Calculated properties

- ordered InCl0.5I0.5 (space group Amm2, orthorhombic), +0.75% uniaxial strain parallel to [010]: rev-vdW-DF2 longest center-to-vertex distance in the I coordination polyhedron 3.328 Å, average transverse strain -0.288 %